DFT results

At the PBE+D3(BJ) level, a sheet of LaLuTe6 in Amm2 (2 layers) shows a mean density of states in a window of roughly ±0.2 eV centred on EF of 0.242 states/eV per atom.

At the PBE level, ZrLu2Ba in P-6m2 shows a mean density of states in a window of roughly ±0.2 eV centred on EF of 1.184 states/eV per atom.

At the LDA level, Ru shows a mean density of states in a window of roughly ±0.2 eV centred on EF of 0.831 states/eV per atom.

At the PBE level, AlFeCo2(110) in P4/mmm (8.1 Å film) shows a mean density of states in a window of roughly ±0.2 eV centred on EF of 0.626 states/eV per atom, a spin polarization near the Fermi level of -33.83 % and a maximum spin magnetic moment on a single atom of 2.840 μB.